First-principles data

At the HSE06+D3(BJ) level, a neutral Te vacancy (site 9 of 9) in BiSb5Te9 (space group P3m1) (45-atom cell, chemical potentials of the pure elements) (remark: doubtful: it includes the strain energy of another functional's geometry) shows a defect formation energy of 2.13 eV.

At the DFT-PBEsol level, a neutral K-on-Pb antisite in K2PbHfSe4 (space group P2/m) (32-atom cell, chemical potentials of the pure elements) shows a defect formation energy of -0.26 eV.

At the DFT-HSE06 level, a neutral Se vacancy (next to 1 Ca, 3 Sc and 2 Y) in CaYSc2Se4 (space group P2/m) (32-atom cell, chemical potentials of the pure elements) (remark: doubtful: it includes the strain energy of another functional's geometry) shows a defect formation energy of 4.11 eV.

According to PET-OMat-S+D3(BJ) (machine-learned potential), a neutral I-on-Cl antisite (site 2 of 3) in ordered BeCl1.5I0.5 (space group Cm) (36-atom cell, chemical potentials of the pure elements) has a defect formation energy of 1.36 eV.

According to AM05, a neutral Cu-on-As antisite in CuIn3As2Se2 (space group P-4m2) (32-atom cell, chemical potentials of the pure elements) (remark: doubtful: it includes the strain energy of another functional's geometry) has a defect formation energy of 2.83 eV.

According to DFT-HSE06, a neutral H interstitial in CsGaP (space group Immm) (30-atom cell, from the pure elements) (remark: doubtful: it includes the strain energy of another functional's geometry) has a defect formation energy of 0.04 eV.

At the DFT-HSE06 level, a neutral Mo vacancy (site 4 of 5) in NbWMo14 (space group P4/mmm) (32-atom cell, from the pure elements) (remark: doubtful: it includes the strain energy of another functional's geometry) shows a defect formation energy of 4.16 eV.

According to DFT-r2SCAN, a neutral Y vacancy in Y2Sc4Ge3O2 (space group I4/mmm) (33-atom cell, chemical potentials of the pure elements) has a defect formation energy of 3.28 eV.

At the DFT-PBEsol level, a neutral Se vacancy (site 7 of 7) in Pb7Bi4Se13 (space group P-1) (48-atom cell, chemical potentials of the pure elements) shows a defect formation energy of 1.73 eV.

According to DFT-PBEsol, a neutral Ni-on-Mg antisite (site 1 of 3) in Mg5Ni3O8 (space group R-3m) (32-atom cell, chemical potentials of the pure elements) (remark: doubtful: two programs disagree under PBEsol) has a defect formation energy of 4.46 eV.

At the OFR2 level, neutral O at an interstitial site in rock-salt lead polonide (Po-rich environment, 32 atoms per supercell) (remark: doubtful: it includes the strain energy of another functional's geometry) shows a defect formation energy of -0.02 eV.

According to DFT-HSE06, a neutral Mg vacancy in Mg2InN (space group R-3m) (28-atom cell, chemical potentials of the pure elements) (remark: doubtful: it includes the strain energy of another functional's geometry) has a defect formation energy of 3.10 eV.